{"formula": "CsK₂Br₃ (cesium potassium bromide)", "sg": "P-3m1", "xc": "DFT-LDA", "⟨ε_∞⟩": 2.647, "polarization-averaged long-wavelength refractive index": 1.627, "birefringence (n_e − n_o)": 0.009}